* TiN (100), bare, reaction AlHMe2 → C2H6Al* + H* (by C-H scission, on the surface's metal atoms; AlHMe2 = hydridodimethylaluminium) at a full inhibitor layer of butanethiol (bound by BuSH → C4H9S* + ½ H2; 5.6 per nm²), 1.78 nm² supercell, gas pressure 10 Pa: transition-state theory on r2SCAN+rVV10 (remark: not checked against measurements; an unconfirmed saddle; assumes that the H is carried off; its electronic state is in doubt; other bonds change too; the inhibitors move aside, over an unknown barrier; the reference layer relaxed to a lower form; with estimated vibrations) log10 of net reaction events per site per second at 150 °C, disregarding competing reactions -21.7, log10 of net reaction events per site per second at 250 °C, disregarding competing reactions -18.0, log10 of net reaction events per site per second at 350 °C, disregarding competing reactions -15.5
* amorphous SiO2 after drying, with exposed, strained Si and a free OH coverage of 1.4 per nm², reaction HfCl4 → HfCl3* + Cl* at a full inhibitor layer of (dimethylamino)trimethylsilane (bound by SiMe3(NMe2) → SiC3H9* + C2H6N*; 0.7 per nm²), 1.45 nm² supercell, gas pressure 10 Pa: transition-state theory on optB88-vdW//r2SCAN+rVV10 (remark: not checked against measurements; one patch of a glass that a learned potential made; the product can fall back, so it assumes a further step that takes 1 s; the slab has a lower form; with estimated vibrations) log10 of net reaction events per site per second at 150 °C, disregarding competing reactions 0.6, log10 of net reaction events per site per second at 250 °C, disregarding competing reactions -0.9, log10 of net reaction events per site per second at 350 °C, disregarding competing reactions -2.7